First-principles data

r²SCAN run on orthorhombic Ni8ZnGe2 (space group Immm) finished: V_zz(Zn) = 0.26 ×10²¹ V/m², η_Q(Zn) = 0.57, Zn quadrupolar coupling constant C_Q (absolute value) = 0.770 MHz, highest Zn NQR frequency = 0.219 MHz, V_zz(Ge) = -1.65 ×10²¹ V/m², η_Q(Ge) = 0.77
r²SCAN+rVV10 run on orthorhombic BaAuCmSe3 (space group Cmcm) finished: V_zz(Ba) = 1.33 ×10²¹ V/m², η_Q(Ba) = 0.59, Ba quadrupolar coupling constant C_Q (absolute value) = 7.58 MHz, highest Ba NQR frequency = 4.01 MHz